Simulation summary

Calculations on zinc on the Ru sublattice at the Σ3 (111)[11̄0] symmetric tilt grain boundary in RuAl with the CsCl structure (6.49 solute atoms per nm²) with LAK + Landauer transport (remark: the same calculation in r2SCAN missed its lab check on pure metals' clean boundaries; may not be converged) yield an added area-specific resistance vs. the undoped boundary of 0.72 fΩ m², a specific resistance of 2.25 fΩ m², a mean probability of electron backscattering at the interface of 75.7 % and a ballistic Landauer conductance per unit area of 0.3368 ×10¹⁵ S/m².
Calculations on Al impurity at the fcc Rh Σ9 (114)[11̄0] symmetric tilt GB (substituting for Rh, 3.26 solute atoms per nm²) with r2SCAN + Landauer transport (remark: this method missed its lab check on pure metals' clean boundaries; may not be converged) yield an added area-specific resistance vs. the undoped boundary of 0.045 fΩ m², a specific resistance of 0.455 fΩ m², a mean probability of electron backscattering at the interface of 51.9 % and a ballistic Landauer conductance per unit area of 1.140 ×10¹⁵ S/m².
Calculations on the Ni-doped Σ13 (431)[1̄11] symmetric tilt grain boundary of bcc Mo (substituting for Mo, 0.99 solute atoms per nm²) with LAK + Landauer transport (remark: the same calculation in r2SCAN missed its lab check on pure metals' clean boundaries; may not be converged) yield an added area-specific resistance vs. the undoped boundary of 0.044 fΩ m², a specific resistance of 0.906 fΩ m², a mean probability of electron backscattering at the interface of 50.8 % and a ballistic Landauer conductance per unit area of 0.5607 ×10¹⁵ S/m².
Calculations on N at the Σ3 (112)[11̄0] symmetric tilt grain boundary (coherent twin) in bcc W (interstitial, 2.71 solute atoms per nm²) with r2SCAN + Landauer transport (remark: this method missed its lab check on pure metals' clean boundaries; may not be converged) yield an added area-specific resistance vs. the undoped boundary of 0.172 fΩ m², a specific resistance of 1.17 fΩ m², a mean probability of electron backscattering at the interface of 49.4 % and a ballistic Landauer conductance per unit area of 0.4234 ×10¹⁵ S/m².
With r2SCAN + Landauer transport, we obtain for F at the Σ3 (111)[1-10] symmetric tilt grain boundary (coherent twin) in fcc Al (substituting for Al, 7.24 solute atoms per nm²) (remark: this method missed its lab check on pure metals' clean boundaries; the solute hardly binds there; the solute's site lies off the boundary plane; the solute changed the boundary's structure; may not be converged) an added area-specific resistance vs. the undoped boundary of 0.854 fΩ m², a specific resistance of 0.990 fΩ m², a mean probability of electron backscattering at the interface of 58.0 % and a ballistic Landauer conductance per unit area of 0.5859 ×10¹⁵ S/m².
Calculations on Ni solute at the fcc Cu Σ5 (001) twist boundary (substituting for Cu, 3.13 solute atoms per nm²) with r2SCAN + Landauer transport (remark: this method missed its lab check on pure metals' clean boundaries; the solute hardly binds there; the solute's site lies off the boundary plane; may not be converged) yield an added area-specific resistance vs. the undoped boundary of 0.040 fΩ m², a specific resistance of 0.198 fΩ m², a mean probability of electron backscattering at the interface of 18.0 % and a ballistic Landauer conductance per unit area of 0.9080 ×10¹⁵ S/m².
Calculations on S solute at the 52.2° asymmetric (3 4̄ 0)/(2 1̄1 10) boundary, Σ75, in FCC Ir (lowest arrangement found, 3.61 solute atoms per nm²) with PBEsol + SOC + Landauer transport (remark: the same calculation in r2SCAN missed its lab check on pure metals' clean boundaries; the solute changed the boundary's structure) yield an added area-specific resistance vs. the undoped boundary of 0.108 fΩ m², a specific resistance of 0.719 fΩ m², a mean electron reflectance with the (3 4̄ 0) grain as the incident side of 58.5 %, a mean electron reflectance with the (2 1̄1 10) grain as the incident side of 57.9 % and a ballistic Landauer conductance per unit area of 0.8089 ×10¹⁵ S/m².
Calculations on substitutional Ni on Al sites at the Σ5 (310)[001] STGB in L1₂ Al₃Sc (0.95 solute atoms per nm²) with LAK + Landauer transport (remark: the same calculation in r2SCAN missed its lab check on pure metals' clean boundaries; may not be converged) yield an added area-specific resistance vs. the undoped boundary of 0.060 fΩ m², a specific resistance of 1.87 fΩ m², a mean probability of electron backscattering at the interface of 51.9 % and a ballistic Landauer conductance per unit area of 0.2779 ×10¹⁵ S/m².
With PBEsol + Landauer transport, we obtain for the MnP-type NiSi (011) twin boundary with Ti in place of Si (3.01 solute atoms per nm²) (remark: the same calculation in r2SCAN missed its lab check on pure metals' clean boundaries; the solute hardly binds there; the solute's site lies off the boundary plane; the solute changed the boundary's structure; may not be converged) an added area-specific resistance vs. the undoped boundary of 0.7 fΩ m², a specific resistance of 2.48 fΩ m², a mean probability of electron backscattering at the interface of 58.6 % and a ballistic Landauer conductance per unit area of 0.2360 ×10¹⁵ S/m².
Calculations on Ni at the (112̄1)[11̄00] symmetric tilt boundary in hexagonal close-packed Ru (substituting for Ru, 1.19 solute atoms per nm²) with PBEsol + Landauer transport (remark: the same calculation in r2SCAN missed its lab check on pure metals' clean boundaries; may not be converged) yield an added area-specific resistance vs. the undoped boundary of 0.040 fΩ m², a specific resistance of 0.438 fΩ m², a mean probability of electron backscattering at the interface of 40.6 % and a ballistic Landauer conductance per unit area of 0.9271 ×10¹⁵ S/m².
With PBEsol + Landauer transport, we obtain for substitutional Sn on the Ni site of the Σ9(221)[11̄0] symmetric tilt grain boundary in CsCl-type NiAl (4.06 solute atoms per nm²) (remark: the same calculation in r2SCAN missed its lab check on pure metals' clean boundaries; a lower structure may exist; may not be converged) an added area-specific resistance vs. the undoped boundary of 0.21 fΩ m², a specific resistance of 1.27 fΩ m², a mean probability of electron backscattering at the interface of 57.5 % and a ballistic Landauer conductance per unit area of 0.4518 ×10¹⁵ S/m².
With PBEsol + Landauer transport, we obtain for Mo substitutionals on Si sites at the (113) TB in C54 TiSi₂ (1.4 solute atoms per nm², with a the shortest axis and c the longest) (remark: the same calculation in r2SCAN missed its lab check on pure metals' clean boundaries; may not be converged) an added area-specific resistance vs. the undoped boundary of 0.080 fΩ m², a specific resistance of 1.74 fΩ m², a mean probability of electron backscattering at the interface of 51.1 % and a ballistic Landauer conductance per unit area of 0.2938 ×10¹⁵ S/m².